| Crystal | Symmetry | Functional | Remark | Result |
|---|---|---|---|---|
| hexagonal MoS₂(0001) grown on tetragonal HfO₂(101) | - | r2SCAN+rVV10 | - | work of separation per unit area 0.365 J m⁻²; smallest cross-interface atomic separation 3.02 Å; interfacial dipole 0.00853 eV |
| tetragonal FePd(100) grown on cubic ZnS(110) | - | r2SCAN+rVV10 | - | smallest cross-interface atomic separation 2.29 Å; interfacial dipole -0.683 eV |
| Pm-3m RuAl(100) on Pnma SrSnO3(010) | - | r2SCAN+rVV10 with HSE06 band edges | this method failed a lab check: a barrier's change between two metals on one substrate | barrier height Φ_Bn 0.897 eV; barrier height Φ_Bp 2.68 eV |
| rhombohedral RbYS₂(10-14) grown on rhombohedral RbHoSe₂(10-14) | - | r2SCAN+rVV10 | - | work of separation per unit area 0.977 J m⁻²; smallest cross-interface atomic separation 2.75 Å; interfacial dipole -0.302 eV |
| cubic LiCl(100)/spinel ZnAl₂S₄(100) stack | - | r2SCAN+rVV10 with HSE06 band edges | - | valence band lineup (LiCl measured from ZnAl₂S₄) -0.601 eV; conduction band lineup (LiCl measured from ZnAl₂S₄) 3.88 eV |
| film of rhombohedral Ni₃Se₂(10-11) on rock-salt LiH(100) | - | r2SCAN+rVV10 with HSE06 band edges | this method failed a lab check: a barrier's change between two metals on one substrate | barrier height Φ_Bn 2.07 eV; barrier height Φ_Bp 1.89 eV |
| film of hexagonal Ru(0001) on rhombohedral Ba₃As₂O₈(0001) | - | r2SCAN+rVV10 with HSE06 band edges | this method failed a lab check: a barrier's change between two metals on one substrate | barrier height Φ_Bn 2.13 eV; barrier height Φ_Bp 4.14 eV |
| film of cubic HoTl(110) on hexagonal AlN(11-20) | - | r2SCAN+rVV10 with HSE06 band edges | this method failed a lab check: a barrier's change between two metals on one substrate; 4f levels left out | barrier height Φ_Bn 2.41 eV; barrier height Φ_Bp 3.23 eV |
| F-43m ZnS(110) on P-43m Cu3NbS4(110) | - | r2SCAN+rVV10 with HSE06 band edges | - | valence band lineup (ZnS measured from Cu₃NbS₄) -0.803 eV; conduction band lineup (ZnS measured from Cu₃NbS₄) 0.0229 eV |
| tetragonal SnO(001) grown on trigonal Se(10-10) | - | r2SCAN+rVV10 | - | work of separation per unit area 0.230 J m⁻²; smallest cross-interface atomic separation 3.35 Å; interfacial dipole -0.125 eV |
| Sn₀.₁₂₅Ge₀.₈₇₅/Sn₀.₁₂₅Si₀.₈₇₅ heterojunction on a (110) Ge₀.₉Sn₀.₁ substrate | - | HSE06 + SOC | - | conduction band lineup (Sn0.125Si0.875 measured from Sn0.125Ge0.875) -0.0958 eV; valence band lineup (Sn0.125Ge0.875 measured from Sn0.125Si0.875) 0.477 eV; computed E_g(Sn0.125Ge0.875) 0.295 eV; computed E_g(Sn0.125Si0.875) 0.677 eV |
| 2D heterostructure SiH/PtTeSe | - | r2SCAN+rVV10 with HSE06 band edges | - | conduction band lineup (SiH measured from PtTeSe) 1.87 eV |
| Ti₄Ni₂O | No. 160 | DFT-r2SCAN | the magnetic order is undecided | net magnetic moment μ 0.37 μB per atom |
| Ti₄Tc₂O | No. 227 | DFT-r2SCAN | - | computed electronic band gap 0.00 eV |
| amorphous SiO2/HfO2 with an oxide layer of Sn | - | DFT-r2SCAN | a learned potential made the glass | change in thickness on adding the layer 2.79 Å; ΔE per cation vs. crystalline oxide 0.857 eV |
| Ga₀.₅In₀.₅As/In₀.₄₃₇₅Al₀.₅₆₂₅As₀.₈₇₅Sb₀.₁₂₅ heterojunction on a (001) InP substrate | - | HSE06 + SOC | - | conduction band lineup (In0.4375Al0.5625As0.875Sb0.125 measured from Ga0.5In0.5As) 0.568 eV; valence band lineup (Ga0.5In0.5As measured from In0.4375Al0.5625As0.875Sb0.125) 0.108 eV; computed E_g(Ga0.5In0.5As) 0.652 eV; computed E_g(In₀.₄₃₇₅Al₀.₅₆₂₅As₀.₈₇₅Sb₀.₁₂₅) 1.33 eV |
| fcc Al(110) grown on trigonal La₂O₃(01-11) | - | r2SCAN+rVV10 | this method failed a lab check: work of separation | work of separation per unit area 1.09 J m⁻² |
| In₀.₀₆₂₅Ga₀.₉₃₇₅As₀.₅₆₂₅Sb₀.₄₃₇₅/AlAs heterojunction on a (001) In₀.₄₃₇₅Ga₀.₅₆₂₅As substrate | - | HSE06 + SOC | - | conduction band lineup (AlAs measured from In₀.₀₆₂₅Ga₀.₉₃₇₅As₀.₅₆₂₅Sb₀.₄₃₇₅) 0.146 eV; valence band lineup (In₀.₀₆₂₅Ga₀.₉₃₇₅As₀.₅₆₂₅Sb₀.₄₃₇₅ measured from AlAs) 0.880 eV; computed E_g(In₀.₀₆₂₅Ga₀.₉₃₇₅As₀.₅₆₂₅Sb₀.₄₃₇₅) 0.683 eV; computed E_g(AlAs) 1.71 eV |
| hexagonal PtSb(10-10) grown on cubic Li₂Te(111), lattice match 2 | - | r2SCAN+rVV10 | - | smallest cross-interface atomic separation 2.66 Å; interfacial dipole 1.12 eV |
| TaRu₄Al₃ | No. 123 | DFT-r2SCAN | - | K_0 239 GPa |
| palmierite-type Sr₃V₂O₈(0001) grown on monoclinic In₂Ge₂O₇(110) | - | r2SCAN+rVV10 | - | work of separation per unit area 1.04 J m⁻²; smallest cross-interface atomic separation 2.19 Å; interfacial dipole -3.22 eV |
| cubic LuRh₂(110) grown on rock-salt MgO(100) | - | r2SCAN+rVV10 | - | smallest cross-interface atomic separation 2.22 Å; interfacial dipole 1.95 eV |
| film of Cu3Au-type PaIr₃(100) on tetragonal LaOBr(001) | - | r2SCAN+rVV10 with HSE06 band edges | this method failed a lab check: a barrier's change between two metals on one substrate | barrier height Φ_Bn 1.40 eV; barrier height Φ_Bp 3.63 eV |
| Bi(0001)/olivine-type Mg₂SiO₄(100) | - | r2SCAN+rVV10 | - | equilibrium interface separation d_eq 2.55 Å |
| NaSbO3/AgNbO3 on LaAl0.5Sc0.5O3(001) | - | a dielectric-dependent hybrid + SOC | - | valence band lineup (NaSbO₃ measured from AgNbO₃) -1.47 eV; computed E_g(NaSbO₃) 3.17 eV; computed E_g(AgNbO₃) 2.25 eV |
| film of Ba₃Co on SiO₂ | - | r2SCAN with HSE06 band edges | a learned potential made the glass; doubtful | barrier height Φ_Bp 6.30 eV |
| film of tetragonal Mo₃B₂(110) on cubic ZnS(110) | - | r2SCAN+rVV10 with HSE06 band edges | this method failed a lab check: a barrier's change between two metals on one substrate | barrier height Φ_Bn 0.886 eV; barrier height Φ_Bp 2.52 eV |
| cubic BaF₂(110)/rhombohedral RbPrSe₂(10-14) stack, lattice match 2 | - | r2SCAN+rVV10 with HSE06 band edges | 4f levels left out | valence band lineup (BaF₂ measured from RbPrSe₂) -4.98 eV; conduction band lineup (BaF₂ measured from RbPrSe₂) 1.34 eV |
| cubic KBr(100) grown on tetragonal MnF₂(100), lattice match 2 | - | r2SCAN+rVV10 | - | work of separation per unit area 0.290 J m⁻²; smallest cross-interface atomic separation 2.80 Å; interfacial dipole -1.17 eV |
| TiO₂(100) (P4₂/mnm) grown on orthorhombic PbCl₂(101) | - | r2SCAN+rVV10 | - | work of separation per unit area 0.477 J m⁻²; smallest cross-interface atomic separation 2.52 Å; interfacial dipole 0.172 eV |
| Fm-3m SrF2(110) on F-43m InP(100), fit 4 | - | r2SCAN+rVV10 | - | work of separation per unit area 0.649 J m⁻²; smallest cross-interface atomic separation 2.29 Å; interfacial dipole -1.70 eV |
| Bi(0001)/SnO2-terminated cubic perovskite-type BaSnO₃(001) | - | r2SCAN+rVV10 | - | equilibrium interface separation d_eq 2.22 Å |